vdW-DF-C09 run on Sr2Ca2Pt2Pd (R3m, rhombohedral) finished: calculated band gap = 0.00 eV
hybrid DFT (HSE06) run on Mg2Si3O8 (C2/m), (110) surface, 4.7 Å film finished: calculated band gap = 5.92 eV